According to rSCAN, Fe₂TiBa₃O₉ (space group #164) has a highest spin magnetic moment among all atomic sites of 3.441 Bohr magnetons. According to PBEsol+DMFT, a neutral missing S atom (4-fold site) in InMnHfS₃ (space group #63) (simulation box of 36 atoms) (remark: not the ground state) has a largest persistent d-electron local moment in the paramagnet of 3.827 Bohr magnetons and an instantaneous d-shell moment (maximum over sites) of 3.933 Bohr magnetons. According to DFT-LDA, a vanadium substitutional on Zn in ilmenite-type TiZnO₃ (25% V doping) has a net spin magnetisation per cell of 3 Bohr magnetons and a highest spin magnetic moment among all atomic sites of 2.578 Bohr magnetons. According to r²SCAN, Al₄La₃ (space group #71) has a Debye temperature derived from elastic moduli of 272.9 K. At the v2-sregTM level, the (100) surface plane of InPtRhHf (space group #119) (thickness t = 8.4 Å) shows a WF of 4.34 eV. At the GGA-PBEsol level, the (112̄0) surface plane of SnPdAuAg (space group #156) (thickness t = 4.6 Å) (remark: doubtful) shows a D(E) averaged from about 0.2 eV below to about 0.2 eV above E_F of 0.427 states/eV per atom. At the r2SCAN+D3(BJ) level, Zr2TiSe6 (space group C2/m) shows a formation energy of -1.47 eV per atom. At the HSE12s level, a Hf substitutional on Ti (14-fold site) in AlRu₅Ti₄ (space group #123) (12.5% Hf doping) shows a D(E) averaged from about 0.4 eV below to about 0.4 eV above E_F of 0.201 states/eV per atom. At the r²SCAN level, a N substitutional on O (3-fold site) in CoSO₄ (space group #62) (1 of 32 replaced) (remark: not the ground state) shows a net spin magnetisation per cell of 25 Bohr magnetons and a highest spin magnetic moment among all atomic sites of 2.800 Bohr magnetons. According to rev-vdW-DF2, TiZr₃Se₈ (space group #166) (remark: without LO-TO splitting) has a highest Γ-point phonon frequency of 261 cm^-1. At the GGA-PBEsol level, Zr substituting for Ta in TaCo2Ga (space group Fm-3m) (1 in 8) shows a unit cell dimension a of 5.892 Å, a ⟨d⟩ from the doped site to its 8 NNs of 2.605 Å and a change in cell volume per atom of 0.693 %. At the rVV10 level, a S substitutional on Te (site 2 of 5) in Pt₄TiSe₅Te₅ (space group #156) (1 of 15 replaced) shows a ΔE_sub of -0.23 eV. According to GGA-PBEsol, Mn substituting for Ru in PrRu4As12 (space group Im-3) (1 in 8) has a unit cell dimension a of 8.484 Å, a ⟨d⟩ from the doped site to its 6 NNs of 2.417 Å and a change in cell volume per atom of 0.156 %. At the PET-OMAD-S (machine-learned potential) level, the (112̄0) surface plane of Mg₅CaAs₄ (space group #164) (thickness t = 4.3 Å) shows a specific surface energy of 0.74 J/m². According to r2SCAN+rVV10, a neutral missing C atom (next to 2 Al, 1 Ti and 3 V) in V₂AlTiC₄ (space group #2) (simulation box of 32 atoms) has a D(E) averaged from about 0.4 eV below to about 0.4 eV above E_F of 0.334 states/eV per atom. At the GGA-PBEsol level, a Pb substitutional on Ag (10-fold site) in Ga₄Ag₆Ca (space group #187) (1 of 18 replaced) shows a ΔE_sub of 0.60 eV.